Simulation summary

| compound | system | functional | remark | result |
|---|---|---|---|---|
| amorphous In-Ga-Zn-O (In:Ga:Zn = 3:1:1) | O atom (bonded to 3 In; to 3 In and 1 Ga without the defect; 2.77 Å from the defect) at an O vacancy holding one H (charge +1; as H on metal; the missing O was bonded to 4 In; nearest metals In at 2.1 Å, In at 2.2 Å, In at 2.6 Å, In at 2.6 Å and In at 3.7 Å) | LAK on r2SCAN geometries | such values missed their lab check; a learned potential made the glass | ¹⁷O quadrupolar coupling constant C_Q 4.01 MHz |
| amorphous oxide of In and Zn in the atomic ratio 1:1 | O atom (bonded to 3 In and 1 Zn at 2.02 to 2.24 Å), defect-free, quenched sample 6 | r2SCAN | such values missed their lab check; a learned potential made the glass | ¹⁷O quadrupolar coupling constant C_Q 2.34 MHz; η (EFG) 0.59 |